According to DFT-LDA, a sheet of Sb3InSe2Te4 has a computed Eg (direct) of 0.754 eV.
According to PBE+D3(BJ), cubic perovskite caesium lead fluoride (biaxially strained by -1.5% in the (001) plane) has an E(ε) − E(0) of 3.794 meV per atom and an avg. in-plane stress (+ = tension) of -1.581 GPa.
At the GGA-PBEsol level, NbMoC in P4/nmm shows an electronic density of states near the Fermi level (within about 0.2 eV) of 0.509 states/eV per atom.
According to GGA-PBE, NbTa2N3 in Imm2 (Imm2 atomic arrangement with 50% mixed pairs) has an electronic density of states near the Fermi level (within about 0.4 eV) of 0.079 states/eV per atom.